{"formula": "palladium nickel platinum silicide Pd2NiPtSi2", "sg": "Pmm2", "case": "3 + 3 superlattice", "xc": "DFT-r2SCAN", "mean distance from Pt to its 8 nearest neighbours [Å]": 2.545}